Calculated properties

## NaCl-type CsI(0 0 1) surface, 3.8 Å thick film
PBEsol results
ionization energy: 5.37 eV
lab value: CsI (Pm-3m): ionisation energy = 6.45 eV (photoelectric threshold)

## epsilon-Fe₃Ge(0001) surface, 6.2 Å thick film
PBE results
net magnetic moment μ: 1.67 Bohr magnetons per atom

## monoclinic BiSb₃SeTe₅ (space group Cm)
r2SCAN results
remark: doubtful: it includes the strain energy of another functional's geometry
E_f: -0.16 eV/atom

## Pb2TeS (space group P4/mmm)
SevenNet-l3i5 (machine-learned potential) results
remark: doubtful: the cell and its end members may not have kept one structure
enthalpy of mixing ΔH_mix from the Fm3̄m end members PbTe and PbS: 80.33 meV/atom

## TiSi3C4 (space group P3m1)
PET-OMAD-S (machine-learned potential) results
E_f: -0.16 eV/atom

## Bi4AsTeSe3Br (space group Cm)
PBE+D3(BJ) results
E_f: -0.29 eV/atom

## rhombohedral SrHfSb₂ (space group R3̄m), neutral Hf-site vacancy, 28-atom cell, μi = μi(pure element)
r2SCAN+rVV10 results
remark: doubtful: it includes the strain energy of another functional's geometry
E_f: 3.74 eV

## GaAlP2 (space group P-4m2), neutral Ga-on-P antisite, 32-atom cell, from the pure elements
revPBE+D3(BJ) results
remark: doubtful: it includes the strain energy of another functional's geometry
E_f: 3.22 eV

## tetragonal Sr₄Al₂TaNbO₁₂ (space group I4/mmm)
r2SCAN results
remark: doubtful
effective mass of electrons: 0.44 m0

## tetragonal RbKLa₂Mg₄O₈ (space group I4/mmm)
MACE-MPA-0 (machine-learned potential) results
remark: doubtful: the cell and its end members may not have kept one structure
enthalpy of mixing ΔH_mix from the P4/mmm end members KLaMg₂O₄ and RbLaMg₂O₄: 1.710 meV/atom

## rhombohedral TlBiSeTe(112̄0) surface (space group R3m), 4.4 Å thick film
PBEsol results
ionization energy: 4.79 eV

## FeBC (space group P63mc)
PBE results
length of lattice vector a: 2.724 Å
cell length c: 7.521 Å
theoretical density: 5.406 g/cc
average distance from each atom to its closest neighbor: 1.750 Å
smallest interatomic separation: 1.608 Å

## wurtzite CdS(112̄0) surface (space group P6₃mc), 8.3 Å thick film
PBEsol results
surface formation energy: 0.39 J m⁻²

## orthorhombic CuSe₂(1 0 0) surface, 10.0 Å thick film
PBE results
remark: doubtful: it includes the strain energy of another functional's geometry
surface formation energy: 0.35 J m⁻²

## monoclinic In₅GaTe₂Se₄ (space group Cm), two-dimensional (2D) nanosheet, 2 ML
r2SCAN+rVV10 results
remark: doubtful
electron affinity χ: 4.63 eV

## rhombohedral ScInO₃(0001) surface (space group R3̄), 19.4 Å thick film
PBE results
surface formation energy: 1.06 J m⁻²